Computed values

formula; space group; case; functional; calculated band gap [eV]
tetragonal InAl5; P4/mmm, No. 123; (110)-oriented surface, 4.2 Å thick; r2SCAN+rVV10; 0.00
monoclinic Mg2Al3GaO8; Cm, No. 8; -; evGW0@r2SCAN; 7.12
tetragonal CsRbBr2F2; I4mm, No. 107; (100)-oriented surface, 4.2 Å thick; r2SCAN+D3(BJ); 2.77
monoclinic lanthanum yttrium sulfide; P21/m, No. 11; -; HSE; 1.73